When a Si dangling bond (backed by three C) with added NH2 near the interface of Al2O3 on 4H-SiC(0001) (0.9 Å into the 4H-SiC from interface 1, the Si face, (0001), of 4H-SiC against Al2O3) is calculated with HSE (remark: one site in one model; shallow levels aren't counted; a lower structure may be missing; the passivant also bonds to other atoms; its depth differs with its charge), the most stable charge state from the VBM to the CBM of 4H-SiC is 0.00 e.
We ran HISS on phosphorus in place of carbon close to where SiO2 meets the polar surfaces of the 4H polytype of SiC (1.2 Å deep in 4H-SiC from interface 1, SiO2 on the (0001) Si face, 4-fold Si-coordinated site) (remark: one site in one model; shallow levels aren't counted) and found that its most stable charge state from the VBM to the CBM of 4H-SiC is 1 e.